Calculated properties

Within rev-vdW-DF2, atomic F adsorbed on bare θ-TaN(0001), ending in Ta (coverage 1.12 per nm²) (remark: the surface is metastable, as it has a lower form) is found to have a min. d(F–Ta), adsorbate F to surface Ta of 2.19 Å.